The O$_{\mathrm{i}}$-O$_{\mathrm{i}}$ complex in β-silicon nitride [P6$_{3}$/m] (charge -2, on the N site with 3 Si at 1.73 to 1.74 Å, atom: O with 2 Si at 1.61 to 1.76 Å, part of the defect) was studied in PBEsol ΔSCF on r2SCAN geometries (remark: such values missed their lab check), where its O 1s core-level shift with respect to O_N in the +1 charge state equals -4.17 eV.